Calculated properties

transition-state theory on optB88-vdW//r2SCAN+rVV10 (no better than guessing on published processes) run on bare copper(111) versus amorphous SiO2, OH coverage 4.1 nm⁻², initial uptake of (cyclopentadienyl)tris(dimethylamido)hafnium after the inhibitor hexanethiol (100 Pa; a layer with a one-molecule gap in each cell wherever it stays), precursor pressure of 10 Pa (remark: r2SCAN+rVV10 missed its lab check on sticking probabilities; first steps on ideal surfaces, not a film's selectivity; one patch of a glass that a learned potential made; the slab has a lower form; this approach missed its lab check on selectivity; uptake on Cu(111) is rough) finished: log10 of the uptake rate ratio of Cu(111) to SiO2 at 150 °C = -38.1, log10 of the uptake rate ratio of Cu(111) to SiO2 at 250 °C = -32.1